{"formula": "InGaZnO₄ in a low-density amorphous state at 5.24 g/cm³", "case": "O atom (neighbours Ga at 1.86 Å (which has 4 O), Ga at 1.90 Å (4 O), Zn at 2.03 Å (4 O), Zn at 2.27 Å (4 O)), sample 7, generated by quenching, no defect introduced", "xc": "DFT (r2SCAN)", "remark": "not checked against measurements; a learned potential made the glass", "initial-state chemical shift of the O 1s binding energy from its mean in the defect-free film [eV]": 0.63}
{"formula": "amorphous Ga₂O₃", "case": "O atom (bonded to 3 Ga; 3.57 Å from the defect) at interstitial H (charge -1; as a hydroxyl; nearest metals Ga at 2.4 Å, Ga at 2.5 Å, Ga at 2.5 Å, Ga at 2.6 Å and Ga at 2.7 Å)", "xc": "DFT (r2SCAN)", "remark": "not checked against measurements; a learned potential made the glass; metals trap two of the electrons, and in HSE06 such forms are almost never as stable as charge +1; includes a lasting rearrangement of the glass; without the cell's charged background, about 0.2 eV higher per unit of positive charge; with the core hole its sign may differ", "initial-state chemical shift of the O 1s binding energy from its mean in the defect-free film [eV]": 0.08, "initial-state O 1s core-level shift (CLS) from the same atom's binding energy in the pristine structure [eV]": -0.18}